Calculated properties

HSE06 with spin–orbit coupling predicts that Sr3Mo2N6 in Imm2 has a relaxation-time-normalized electrical conductivity of the undoped crystal parallel to the a axis at 900 K of 0.00013 ×10¹⁸ per Ω m s and a ratio of c-axis electrical conductivity to relaxation time at 900 K without doping of 3.9e-05 ×10¹⁸ per Ω m s. HSE06 with spin–orbit coupling predicts that ZnNaAs in P4/nmm, #129 has a ratio of electrical conductivity to relaxation time at 600 K without doping of 6.3e-05 ×10¹⁸ per Ω m s and a ratio of electrical conductivity to relaxation time at 900 K without doping of 0.0054 ×10¹⁸ per Ω m s. HSE06 with spin–orbit coupling predicts that GaPt2Ti2Sb in I-42d, #122 has a ratio of electrical conductivity to relaxation time at 900 K without doping of 0.0036 ×10¹⁸ per Ω m s. HSE06 with spin–orbit coupling predicts that GeIr2Se5 in P2/m, #10 has a ratio of electrical conductivity to relaxation time at 600 K without doping of 2.8e-05 ×10¹⁸ per Ω m s. r²SCAN with spin–orbit coupling predicts that MoWSe4 in P-3m1, #164 (remark: The undoped crystal's own electrons and holes change the coefficient by 10 μV/K or more up to 10¹⁸ per cm³ at 900 K, and the second set's often at heavier doping and lower temperature too. Those values hang on the gap, and on giving electrons and holes the same relaxation time. r2SCAN usually makes a gap too narrow. HSE06 gives these bands a gap of 1.31 eV) has a ratio of c-axis electrical conductivity to relaxation time at 600 K without doping of 0.00015 ×10¹⁸ per Ω m s and a ratio of c-axis electrical conductivity to relaxation time at 900 K without doping of 0.0059 ×10¹⁸ per Ω m s. r²SCAN with spin–orbit coupling predicts that Ba8Bi4H2O in I4/mmm (remark: The undoped crystal's own electrons and holes change the coefficient by 10 μV/K or more up to 10¹⁸ per cm³ at 600 K and up to 10¹⁹ at 900 K, and the second set's often at heavier doping and lower temperature too. Those values hang on the gap, and on giving electrons and holes the same relaxation time. r2SCAN usually makes a gap too narrow) has a ratio of c-axis electrical conductivity to relaxation time at 300 K without doping of 7.9e-05 ×10¹⁸ per Ω m s, a ratio of c-axis electrical conductivity to relaxation time at 600 K without doping of 0.0036 ×10¹⁸ per Ω m s and a ratio of c-axis electrical conductivity to relaxation time at 900 K without doping of 0.021 ×10¹⁸ per Ω m s. HSE06 with spin–orbit coupling predicts that ZnGeAsP in R3m, #160 has a relaxation-time-normalized electrical conductivity of the undoped crystal parallel to the a axis at 300 K of 0.83 ×10¹⁸ per Ω m s, a relaxation-time-normalized electrical conductivity of the undoped crystal parallel to the a axis at 600 K of 2.6 ×10¹⁸ per Ω m s, a relaxation-time-normalized electrical conductivity of the undoped crystal parallel to the a axis at 900 K of 5.3 ×10¹⁸ per Ω m s, a ratio of c-axis electrical conductivity to relaxation time at 300 K without doping of 0.30 ×10¹⁸ per Ω m s, a ratio of c-axis electrical conductivity to relaxation time at 600 K without doping of 0.98 ×10¹⁸ per Ω m s and a ratio of c-axis electrical conductivity to relaxation time at 900 K without doping of 2.1 ×10¹⁸ per Ω m s. HSE06 with spin–orbit coupling predicts that IrS2 in Pnma, #62 has a ratio of c-axis electrical conductivity to relaxation time at 600 K without doping of 0.00014 ×10¹⁸ per Ω m s and a ratio of c-axis electrical conductivity to relaxation time at 900 K without doping of 0.0088 ×10¹⁸ per Ω m s.